Simulation summary

| Formula | Symmetry | Case | Method | Remark | Result |
|---|---|---|---|---|---|
| Cu2Al3 | P-3m1 | Ni substituting for Cu, 1 in 12 | r²SCAN | - | mean density of states in a window of roughly ±0.4 eV centred on EF 0.233 states/eV per atom |
| Cu2SiSe3 | Imm2 | neutral Ar interstitial, 30-atom cell | HSEsol | - | mean density of states in a window of roughly ±0.4 eV centred on EF 0.021 states/eV per atom |
| tetragonal La6YSe8 | #139 | neutral La vacancy, 30 atoms/cell | vdW-DF | - | mean density of states in a window of roughly ±0.4 eV centred on EF 0.486 states/eV per atom |
| TiNi4Au | F-43m | neutral Au vacancy, 24-atom cell | WC | - | mean density of states in a window of roughly ±0.4 eV centred on EF 0.881 states/eV per atom |
| monoclinic SrNi11AuB6 | #8 | - | r²SCAN | - | mean density of states in a window of roughly ±0.4 eV centred on EF 0.472 states/eV per atom |
| Au8Ag3Ga2 | Cmmm | neutral Au-on-Ag antisite (10-fold site), 26-atom cell | r²SCAN | - | mean density of states in a window of roughly ±0.4 eV centred on EF 0.298 states/eV per atom |
| tetragonal RuIr2Co | #119 | Pt incorporated on the Ru sublattice, x_Pt = 20% | r²SCAN | - | mean density of states in a window of roughly ±0.4 eV centred on EF 1.185 states/eV per atom |
| hexagonal Co11Cu3 | #187 | Au incorporated on the Co sublattice (site 1 of 6), x_Au = 3.03% | PBEsol | - | mean density of states in a window of roughly ±0.4 eV centred on EF 0.925 states/eV per atom; spin polarization near the Fermi level -51.78 %; net μ_spin per cell 50.22 μ_B; largest atomic spin magnetic moment 1.666 μ_B |
| monoclinic Pd3Ni5Ge4 | #6 | - | r²SCAN | - | mean density of states in a window of roughly ±0.4 eV centred on EF 0.476 states/eV per atom |
| rhombohedral Cu2Cr3SbS8 | #166 | Zn incorporated on the Cu sublattice, 1-in-4 replacement | PBEsol | - | mean density of states in a window of roughly ±0.4 eV centred on EF 0.305 states/eV per atom; spin polarization near the Fermi level 50.81 %; net μ_spin per cell 16.39 μ_B; largest atomic spin magnetic moment 2.604 μ_B |
| Fe2CoPt | I-4m2 | - | PBEsol | - | mean density of states in a window of roughly ±0.4 eV centred on EF 1.080 states/eV per atom; spin polarization near the Fermi level -31.41 %; largest atomic spin magnetic moment 2.718 μ_B |
| orthorhombic Zr3Ir2Cu | #65 | - | SCAN+rVV10 | - | mean density of states in a window of roughly ±0.4 eV centred on EF 0.616 states/eV per atom |
| orthorhombic Ta3NbGa2 | #38 | - | N12 | - | mean density of states in a window of roughly ±0.4 eV centred on EF 0.826 states/eV per atom; mixing energy relative to Nb2Ga and Ta2Ga in the I4/mmm structure 0.536 meV atom⁻¹ |
| triclinic TiRhPtCu | #2 | - | HISS+SOC | - | mean density of states in a window of roughly ±0.4 eV centred on EF 0.176 states/eV per atom |
| monoclinic La3Zn8In3 | #12 | Pb incorporated on the In sublattice (8-fold site), 1-in-6 replacement | PBEsol | - | mean density of states in a window of roughly ±0.4 eV centred on EF 0.520 states/eV per atom |
| Ti3Ru4Al | Pmmm | neutral Ru-on-Al antisite, 32-atom cell | HSE12s | doubtful: the average over energy may be far from the value at the Fermi level itself, and can even change the other way | mean density of states in a window of roughly ±0.4 eV centred on EF 0.279 states/eV per atom |